Simulation summary

1. aqueous [RuO2(H2PO4)(OH)(H2O)], trigonal bipyramidal, singlet, ligand bound by 1 phosphoryl O, protonated at phosphoryl O ×2; ligand, in any protonation state: phosphate: B3LYP-D4/C-PCM with 12 explicit outer waters (remark: a closed shell was kept, though an open one is lower) mean Ru–O_phosphoryl distance 2.022 angstrom, mean bond length ⟨Ru–O$_{oxo}$⟩ 1.679 angstrom, mean bond length ⟨Ru–OH⟩ 1.884 angstrom, Ru–water bond distance (avg.) 2.072 angstrom, number of H-bonds donated to outer-shell waters 4, number of solute–outer water hydrogen bonds with the solute as acceptor 3